DFT results

## AlGa2InSb4 (Pmm2), under uniaxial strain of -1.5% in the [100] direction
PET-OMAD-S (machine-learned potential) results
elastic strain energy: 1.412 meV/atom
σ (uniaxial, tension positive): -0.988 GPa

## MgZn7S8 (P3m1), +3% biaxial strain in the (0001) plane
MACE-MPA-0 (machine-learned potential) results
elastic strain energy: 14.73 meV/atom
average in-plane stress (σ_xx + σ_yy)/2 (tensile > 0): 3.634 GPa

## N7NbTi4Zr2 (R-3m), (0001)-plane biaxial strain: +1.5%
PET-OMAD-S (machine-learned potential) results
elastic strain energy: 4.943 meV/atom
average in-plane stress (σ_xx + σ_yy)/2 (tensile > 0): 5.178 GPa

## Pd3Rb2Se4 (Fddd), uniaxially strained by +2% along [010], zero transverse strain
PBEsol results
elastic strain energy: 1.318 meV/atom
σ (uniaxial, tension positive): 0.834 GPa

## B2CoFe (Pmn21), (001)-plane biaxial strain: +1%
PET-OMat-S (machine-learned potential) results
elastic strain energy: 2.265 meV/atom
average in-plane stress (σ_xx + σ_yy)/2 (tensile > 0): 4.553 GPa

## Ta (Im-3m), +3% biaxial strain in the (110) plane
PBEsol results
remark: doubtful
elastic strain energy: 26.35 meV/atom

## HgKSb (P63/mmc), under uniaxial strain of -1.5% in the [1-100] direction
PBE results
elastic strain energy: 0.968 meV/atom
σ (uniaxial, tension positive): -0.505 GPa

## O8Ti3Zr (C222), (010)-plane biaxial strain: +1.6%
PET-MAD-S 1.6+D3(BJ) (machine-learned potential) results
elastic strain energy: 5.265 meV/atom
average in-plane stress (σ_xx + σ_yy)/2 (tensile > 0): 4.374 GPa

## CO4Si (P21), (001)-plane biaxial strain: +2.4%
PBEsol results
elastic strain energy: 4.246 meV/atom
average in-plane stress (σ_xx + σ_yy)/2 (tensile > 0): 3.240 GPa

## Cd2Hg3Se2Te3 (Imm2), (001)-plane biaxial strain: +1.5%
Stillinger-Weber (force field) results
elastic strain energy: 2.590 meV/atom
average in-plane stress (σ_xx + σ_yy)/2 (tensile > 0): 0.873 GPa

## Al6P2As3Sb (Cm), -0.8% uniaxial strain along [001]
GFN1-xTB (tight binding) results
elastic strain energy: 0.519 meV/atom
σ (uniaxial, tension positive): -0.951 GPa

## SiGe5N8 (Pm), -0.8% biaxial strain in the (001) plane
r²SCAN results
elastic strain energy: 2.099 meV/atom
average in-plane stress (σ_xx + σ_yy)/2 (tensile > 0): -3.214 GPa